Simulation summary

Bi2CuUS6 (space group R3); r2SCAN+rVV10; ⟨q_Bader⟩(Bi) 1.41 e; ⟨q_Bader⟩(Cu) 0.58 e; ⟨q_Bader⟩(U) 2.14 e; ⟨q_Bader⟩(S) -0.92 e
Y2Ti3Si4 (space group P2_1/c); DFT (r2SCAN); zz component of the Y electric-field-gradient tensor in its principal axis system 4.16 ×10²¹ V/m²; EFG asymmetry (Y) 0.41
A-site-ordered perovskite YCu3Mn4O12 (space group Im-3); r2SCAN+U; on-site magnetic moment m_Cu -0.64 Bohr magnetons; on-site magnetic moment m_Mn 2.88 Bohr magnetons; on-site magnetic moment m_O -0.10 Bohr magnetons
Nb2Pd9Au (space group P4/mmm); DFT (r2SCAN); absorptive part of the interband relative permittivity at 0.5 eV 25; absorptive part of the interband relative permittivity at 0.75 eV 40; absorptive part of the interband relative permittivity at 1 eV 43; absorptive part of the interband relative permittivity at 1.25 eV 40; absorptive part of the interband relative permittivity at 1.5 eV 50; absorptive part of the interband relative permittivity at 2 eV 39
La6AuSi2 (space group Immm); DFT (r2SCAN); La 5d PDOS at EF (states/eV/La atom) 1.01; La 4f PDOS at EF (states/eV/La atom) 0.090; Au 5d PDOS at EF (states/eV/Au atom) 0.16; Si 3p PDOS at EF (states/eV/Si atom) 0.20
Sr2NpO4 (space group Pbam); DFT (r2SCAN); on-site magnetic moment m_Np 2.56 Bohr magnetons
C15H11NO2 (space group P21); r2SCAN+rVV10; number of electrons in occupied 2p states per N atom 3.3; centre of gravity of the occupied N 2p states with respect to the top of the valence band -5.47 eV
La3Pt2In3 (space group P-62m); DFT (r2SCAN); unscreened intraband plasma energy 3.26 eV; lowest unscreened intraband plasma energy over electric-field directions 2.59 eV; lowest plasmon energy 12.16 eV; plasmonic figure of merit −ε′/ε″ at 633 nm 0.51; percentage of solar radiation absorbed by an opaque slab 40 %; luminous transmittance T_lum for a 10 nm thin film 34 %